r2SCAN run on tetragonal MnAg3 [No. 139], lattice fixed to that of MnPd3 finished: magnetic moment per atom = 1.10 μB per atom